First-principles data

gallium nitride, (Li<sub>Ga</sub>–H<sub>i</sub>) defect complex, charge 0, spin 1/2, about Cs symmetry, nucleus: Ga with 4 N at 1.94 to 1.95 Å, 4.76 Å from the atom with the most spin, mean of 2 alike | HSE06 | nuclear quadrupole coupling constant (NQCC) of gallium-69 -3.53 MHz | asymmetry parameter of the electric-field-gradient (EFG) tensor 0.89 | ∫(ρ↑ − ρ↓) dV over the atom's Voronoi cell 0.002 electrons | net p-electron spin within the atom's projector augmented-wave sphere 0.003 electrons | d-projected spin magnetization within the atom's PAW sphere 0.001 electrons
β-gallium oxide, (N<sub>O</sub>–Sn<sub>Ga</sub>) defect complex, charge +1, spin 1/2, on the Ga site with 6 O at a mean 2.00 Å and the O site with 3 Ga at a mean 1.87 Å, about Cs symmetry, nucleus: Ga with 4 O at 1.82 to 1.89 Å, 3.46 Å from the atom with the most spin, mean of 2 alike | DD-PBE0 on HSE06 geometries | nuclear quadrupole coupling constant (NQCC) of gallium-69 20.6 MHz | ∫(ρ↑ − ρ↓) dV over the atom's Voronoi cell -0.001 electrons